compound	system	method	remark	result
HfO2(-111) (monoclinic, hydroxylated, 2.3 terminal OH nm⁻² + 2.3 bridging OH nm⁻²)	Si atom (in C3H7Cl2Si; bonded to C and 2 Cl, and to O of the surface) of reacted Si(nPr)Cl3 (split into C3H7Cl2Si (on Hf and O) and Cl (on Hf)), coverage 0.76 per nm²	HSE06 ΔSCF on r2SCAN+rVV10 geometries	its lab check passed, but had no case like this; other products may be lower	Si 2p3/2 XPS binding energy referred to the vacuum level of the surface before adsorption and calibrated to a single measured peak 107.43 eV
CH3CO(a) → CH3C(a) + O(a) on RhAl(110)-Al/Rh	-	rev-vdW-DF2	this method missed its lab check	Ea from the adsorbed reactant 1.13 eV